Simulation summary

We ran DFT-PBEsol on the band of the Si-H stretch of SiH bonded to Ge and two Si (one mode per cell) at the reacting site before the step H* + H* → H2(g) (at the two atoms of one dimer (Si-H and Ge-H)) on 2×1 Si(001) surface (clean except at the reaction site) (in-plane cell area of 2.4 nm²) and found that its ν̃_harm is 2104 cm^-1.